DFT results

- Nb3B4 [Immm]: PBEsol + Boltzmann transport (remark: the same calculation in r2SCAN missed its lab check) ρ_ph along the a axis at 373 K 10.0 micro-ohm cm, b-axis phonon-limited resistivity at 373 K 13.0 micro-ohm cm, electron-phonon resistivity at 373 K along [001] 14.3 micro-ohm cm, direction-averaged phonon-limited resistivity at 373 K 12.2 micro-ohm cm